{"formula": "C54 TiSi2 with W substituted on Si sites at the (011) twin boundary", "case": "1 solute atom per 1.13 nm², axes chosen with a < b < c", "xc": "PBEsol", "remark": "not checked against measurements", "energy of the solute at its most stable segregation site minus that on a substitutional site in bulk TiSi2 [eV]": -0.31}